| compound | case | theory | remark | EB(O 1s) (adsorbate-free surface E_vac = 0, calibrated to one experimental line) [eV] | ΔEB(O 1s) relative to the substrate line [eV] |
|---|---|---|---|---|---|
| amorphous SiO2 with 2.1 OSiMe3 and 2.1 OH per nm² | O atom (in CH2O2; bonded to C, and to Si of the surface) of reacted HCOOH (turned into C2H5O2 (with CH3 from the slab, on Si)), adsorption density 0.69 nm⁻² | HSE06 ΔSCF on r2SCAN+rVV10 geometries | its lab check passed, but had no case like this; one small patch, and a learned potential made the glass; the surface is metastable, as it has a lower form; other products may be lower | 536.62 | -0.92 |